Simulation summary

Within r2SCAN+rVV10, MoCl5 adsorbed on a full inhibitor layer of HCOOH (bound by HCOOH + OH* → CHO2* + H2O; 4.5 per nm²), less one molecule per cell, on a-Al₂O₃ (7.2 OH/nm²) (1.11 nm² cell) (remark: one patch of a glass that a learned potential made; the slab has a lower form) is found to have a shortest distance from the molecule's Cl to the surface's Al of 2.57 angstrom, a minimum interatomic distance between Mo of the adsorbed molecule and O of the inhibitor layer of 2.08 angstrom, a z-position of the precursor Mo relative to the top heavy atom of the undisturbed layer of 0.8 angstrom and a net charge of the adsorbed molecule by Bader charge analysis of -0.17 e.